Al₃CuTa₄ (space group P3m1, no. 156)
functional: HISS+SOC
calculated band gap Eg: 0.00 eV